Simulation summary

Compound, Symmetry, Functional, E_form [eV atom⁻¹]
double perovskite ErNbO₆Sr₂, -, r2SCAN+rVV10, -3.48
BaNaO₆TaTi, R3m, r²SCAN, -3.13